Simulation summary

## As4B5Ga3N4 in No. 8, neutral As_B (site 1 of 5), supercell size: 32 atoms
rMS-RPBEl results
density of states within about 0.4 eV of the Fermi level: 0.085 states/eV per atom

## Hf2S4Se2Zr in No. 156
evGW@r²SCAN results
computed widest gap near the Fermi level: 1.581 eV
computed gap between filled and empty levels: 1.581 eV

## LaZrTaN3 in P21/m, C substituting for N (4-fold site), 1 in 12
optPBE-vdW results
density of states within about 0.4 eV of the Fermi level: 0.359 states/eV per atom

## Bi2SSe2 in No. 160, ultrathin sheet, 2 monolayers
HSE06+D3 results
remark: doubtful
ionization energy: 6.7 eV

## GaN2Ti4 in No. 63
r²SCAN+SOC results
density of states within about 0.4 eV of the Fermi level: 0.451 states/eV per atom

## scheelite-type yttrium orthovanadate, Ir_V, dopant: Ir, 25%
LMBJ results
net spin moment of the cell: 2 μB
largest spin moment on one atom: 1.218 μB

## Cu2CdGeSSe3 in P1, Hg substituting for Cd, 1 in 5
r2SCAN meta-GGA results
substitution energy: 1.0 eV

## Hg2P4SiSn in No. 82, Te_P, site fraction 1/16
DFT (PBEsol) results
remark: doubtful
substitution energy: 0.8 eV

## CuGa3Gd in No. 107
HSE12 results
net moment: 1.4 μB/atom

## CdHgTe2 in No. 156
HSE06 hybrid DFT results
computed widest gap near the Fermi level: 0.575 eV
computed gap between filled and empty levels: 0.575 eV

## Au2InO4Sb in No. 10
r2SCAN meta-GGA results
volume: 16 Å³/atom

## Br2Cl9Ru4Se in No. 1, middle impurity pair
r²SCAN+D3(BJ)-ATM results
remark: doubtful: it includes the strain energy of another functional's geometry
interaction energy of the pair (negative for attraction): -0.060 eV

## Al2As3Ga3P2 in No. 5, Ge_Ga (next to 2 As and 2 P), dopant: Ge, 8.33%
r²SCAN+SOC results
computed widest gap near the Fermi level: 1.463 eV
computed gap between filled and empty levels: 0.000 eV

## Sr2LaInTe4 in P2/m
HSE06 hybrid DFT results
computed widest gap near the Fermi level: 0.506 eV
computed gap between filled and empty levels: 0.506 eV

## NaLiBa2H6 in P4/mmm, Ca substituting for Na, 1 in 4
r2SCAN meta-GGA results
lattice constant a: 4.167 Å
lattice constant c: 8.392 Å
mean distance from the doped site to its 6 nearest neighbours: 2.171 Å
change in volume per atom: 3.991 %

## ClIPb in No. 129, (100)-oriented surface, t_film = 11.8 Å
HISS+SOC results
remark: doubtful: it includes the strain energy of another functional's geometry
surface energy: 0.1 J/m2

## Pb3S2Se in P21/m
r2SCAN meta-GGA results
remark: doubtful
mean electron mass: 0.16 m_e

## WGe2 in I4/mmm, (101) surface, 6.1 Å film
TASK results
density of states within about 0.2 eV of the Fermi level: 0.605 states/eV per atom

## Co4RhTi5 in No. 123, (101)-oriented surface, t_film = 11.5 Å
DFT (PBEsol) results
mean distance to the nearest neighbour: 2.463 Å
distance between the film's outermost nuclei: 10.79 Å
shortest distance between two atoms: 2.343 Å

## Au3GeSr in No. 12, neutral Sr_i, supercell size: 30 atoms
AM05 results
remark: doubtful: the average over energy may be far from the value at the Fermi level itself, and can even change the other way
density of states within about 0.4 eV of the Fermi level: 0.368 states/eV per atom

## As4TiZr3 in No. 156, neutral V_Zr (site 2 of 3), relative to the pure elements, supercell of 32 atoms
HSE06 hybrid DFT results
remark: doubtful: it includes the strain energy of another functional's geometry
defect formation energy: 3.2 eV

## Sb2TeY3, slab cut parallel to the (10-10) plane, approximately 11 Å thick, {211} in cubic notation, with scandium replacing the outermost yttrium
r2SCAN meta-GGA results
density of states within about 0.2 eV of the Fermi level: 0.808 states/eV per atom

## Cr2MnO8Ta in No. 65
HSE06 hybrid DFT results
remark: not the ground state
net moment: 0.7 μB/atom

## MnFe2Ni3 in P4/mmm
PBEsol+DMFT results
largest lasting moment of a d shell in the paramagnet: 2.388 μB
largest instantaneous moment of a d shell: 2.908 μB

## AlGa4Sb5 in No. 82, (100)-oriented surface, t_film = 4.8 Å
DFT (PBEsol) results
mean distance to the nearest neighbour: 2.693 Å
distance between the film's outermost nuclei: 4.081 Å
shortest distance between two atoms: 2.663 Å

## PdSe2Sn in No. 166, (11-20)-oriented surface, t_film = 3.9 Å
HSE06 hybrid DFT results
density of states within about 0.2 eV of the Fermi level: 0.264 states/eV per atom

## W6Nb3Mo3Pt4 in Fmm2
TASK results
density of states within about 0.4 eV of the Fermi level: 0.826 states/eV per atom

## Au2Ni, slab cut parallel to the (001) plane, approximately 13 Å thick
r2SCAN meta-GGA results
density of states within about 0.2 eV of the Fermi level: 0.598 states/eV per atom
spin polarisation near the Fermi level: -47.20 %
largest spin moment on one atom: 0.662 μB

## Au2Ho in No. 139
PBEsol+SOC results
net moment: 1.2 μB/atom

## Mo3Ta3W2 in No. 71, (010)-oriented surface, t_film = 4.5 Å
DFT (PBEsol) results
density of states within about 0.2 eV of the Fermi level: 1.163 states/eV per atom

## VFe4Al3 in P4/mmm, Cu substituting for Fe (14-fold site), 1 in 16
DFT (PBEsol) results
remark: doubtful
net spin moment of the cell: 4.513 μB

## GaNi4Zr in No. 216, Pb_Ga, site fraction 1/4
DFT-LDA results
density of states within about 0.4 eV of the Fermi level: 0.864 states/eV per atom